DFT results

formula	symmetry	theory	critical temperature within the anisotropic Migdal–Eliashberg formalism [K]	measured
InSb2Te4	R-3m	anisotropic Eliashberg theory in PBEsol	5.0	-
In3SiO6	R-3	anisotropic Eliashberg theory in PBEsol	2.5	-
cubic AlSc3O	Pm-3m	anisotropic Eliashberg theory in PBEsol	0.2	-
trigonal Nb2ZrC3	P-3m1	anisotropic Eliashberg theory in PBEsol	5.5	-
rhombohedral ordered ScSe0.2S0.8	R-3m	anisotropic Eliashberg theory in PBEsol	5.6	-
Ti3Al	P63/mmc	anisotropic Eliashberg theory in PBEsol	0.0	-
RhAs	Pnma	anisotropic Eliashberg theory in PBEsol	0.4	superconducting temperature = 0.58 K (B31)
tetragonal Ga3Ag7Li2	I4/mmm	anisotropic Eliashberg theory in PBEsol	0.4	-
hexagonal Ti3GeN2	P63/mmc	anisotropic Eliashberg theory in PBEsol	1.7	-
Y3Pd4	R-3	anisotropic Eliashberg theory in PBEsol	0.0	-
hexagonal Zn6Ba2Ge3	P-62m	anisotropic Eliashberg theory in PBEsol	0.9	-
Y2AlS	Cmcm	anisotropic Eliashberg theory in PBEsol	0.5	-